First-principles data

Q: What does r2SCAN+rVV10 give for a CrSeBr(0001) slab [P-3m1]?
A: The surface energy is 0.13 J/m2.

Q: What does r2SCAN+rVV10 give for Mo5O14Cl2 [Cm]?
A: The bulk modulus is 40 GPa.

Q: What does r2SCAN+rVV10 give for BiGaZrO5 [C2]?
A: The density is 7.28 g/cm³, the energy above competing phases is 15 meV/atom and the cohesive energy is 5.74 eV/atom.

Q: What does HSE06 give for Ni6CoMn8O23F [P1]?
A: The calculated band gap is 2.54 eV.

Task: estimate the r2SCAN+U+rVV10 result for FeRhO2(SO4) [P-1].
Answer: formation energy -1.37 eV/atom

Q: What does r2SCAN give for Nb5Co4Ge [P2/c]?
A: The volume is 14.4 Å³/atom.

Task: estimate the r2SCAN result for the (11-20) surface of wurtzite BeSe [P63mc].
Answer: ionization potential 6.25 eV

Q: What does r2SCAN give for Zr3Al2 [P42/mnm] (remark: the magnetic order is undecided)?
A: The largest atomic moment is 0.09 μB, the magnetisation is 0.03 T, the size of the spin polarisation at Fermi level is 8 % and the lead of parallel spins over the best other order is 1 meV per magnetic atom.

Q: What does r2SCAN give for ordered Sn0.125Ge0.875P2 [Pm]?
A: The shear modulus is 15 GPa and the Young's modulus is 36 GPa.

Task: estimate the r2SCAN result for the (1-20) surface of TcAs4 [P-1] (remark: perhaps lowered by a distortion).
Answer: surface energy 0.74 J/m2

Q: What does r2SCAN+U give for VMoO5 [Cc]?
A: The formation energy is -2.12 eV/atom.

Q: What does r2SCAN give for Sr3RuO5 [C2/c]?
A: The calculated band gap is 0.26 eV.